Calculated properties

At the B2GP-PLYP-D3(BJ)//ωB97X-D3(BJ) level, the gas-phase dissociative ionization e⁻ + c-C4H6F2 → C4H6F (SMILES F[C]1CCC1) + F⁺ + 2 e⁻ (parent molecule: 1,1-difluorocyclobutane) (remark: this method's mean absolute error is over its lab check's limit) shows a thermochemical threshold energy at 0 K of 22.51 eV. At the HSE level, a phosphorus atom occupying an oxygen lattice site (PO) in monoclinic HfO₂ (on the O site with 3 Hf neighbours at a mean 2.08 Å, net spin 0 μB at charge +7 and 1 μB at charge +6) (remark: it has rearranged away from the named sites; one charge is never the lowest (negative U); an unsure charge correction; such energies were too low in their lab check) shows a vertical emission energy if radiative (electron capture at charge +7) of 1.31 eV and a vertical photoionization energy (electron release from charge +6) of 5.22 eV. According to r²SCAN, an O atom (bonded to 2 In and 1 Zn; 3.51 Å from the defect) at an O vacancy (charge 0; the missing O was bonded to 1 In, 1 Ga and 1 Zn; nearest metals In at 1.1 Å, Zn at 1.8 Å, Ga at 2.9 Å, Zn at 3.1 Å and Zn at 3.3 Å) in amorphous oxide with a metal composition of In:Ga:Zn = 1:1:4 (remark: such values missed their lab check; a learned potential made the glass) has a quadrupole coupling C_Q of ¹⁷O of 5.62 MHz and a field-gradient asymmetry η of 0.44. At the HSE level, an arsenic interstitial (Asᵢ) in anatase (TiO₂) (with the pure elements as reservoirs) (remark: a lower state may be missing; an unsure finite-size correction; not checked against measurements) shows a formation energy with Fermi level in mid gap of -3.28 eV, a most stable charge with Fermi level in mid gap of 5 e and a formation energy with Fermi level at valence band top (charge +5) of -12.48 eV. According to r²SCAN+rVV10, the coincidence interface of NiAl(110) with Ta-terminated WC-type TaN(0001) (matched at 13:20 surface cells, rotated by 16.1°, TaN strained by 1.5% and -0.6%) (remark: the same calculation in r2SCAN missed its lab check; an idealized interface) has a work of adhesion of 4.67 J/m². At the HSE06//r²SCAN+rVV10 level, hydroxylated monoclinic ZrO₂(1̄11), with 4.5 bridging OH per nm², after replacing 0.8 OH per nm² by F (1.33 nm² cell) shows a highest occupied level of the slab's upper half (relative to vacuum) of -7.49 eV and a lowest unoccupied level of the slab's upper half (relative to vacuum) of -2.04 eV. According to optB88-vdW//r²SCAN+rVV10, the reaction [C4H9S]* + WF6 → F* + [C4H9S]WF5 at a full inhibitor layer of butanethiol (bound by BuSH → C4H9S* + ½ H2; 5.6 per nm²), less one molecule per cell, on bare TiN(100) slab (1.78 nm² cell) (remark: not checked against measurements; an unconfirmed saddle; the reference layer relaxed to a lower form) has a transition-state energy (relative to the separated reactants) of -0.12 eV and an activation barrier (from the adsorbed state) of 0.56 eV. At the PBEsol (partly with r²SCAN force constants) + T-matrix and Boltzmann transport level, a germanium atom occupying a phosphorus lattice site (GeP) in cubic BP (charge -1, no free-carrier scattering, 1e20 defects/cm³) (remark: the same calculation in r2SCAN missed its lab check on dopants that give free carriers) shows a mean phonon-defect scattering rate from the force-constant change alone (1.5 THz) of 0.0027 ns⁻¹, a mean phonon-defect scattering rate from the force-constant change alone (2 THz) of 0.0083 ns⁻¹, a mean phonon-defect scattering rate from the force-constant change alone (3 THz) of 0.042 ns⁻¹, a mean phonon-defect scattering rate from the force-constant change alone (4 THz) of 0.16 ns⁻¹, a mean phonon-defect scattering rate from the force-constant change alone (6 THz) of 3.5 ns⁻¹ and a mean phonon-defect scattering rate from the force-constant change alone (8 THz) of 20 ns⁻¹.